DFT results

Q: What does PBEsol on rescaled r²SCAN geometries give for Ar_i in orthorhombic MoN (space group Pnma, #62) (Ar takes a site of N and pushes that atom out, under 1 bar of Ar, if no compound forms) (remark: not checked against measurements; the defect's cell may have distorted, which slightly raises its energy; the small cell strains the interstitial, raising its energy)?
A: The log₁₀ solubility of Ar (Ar/host atomic ratio) at 100 °C is -177.8, the log₁₀ solubility of Ar (Ar/host atomic ratio) at 400 °C is -101.7 and the log₁₀ solubility of Ar (Ar/host atomic ratio) at 800 °C is -66.4.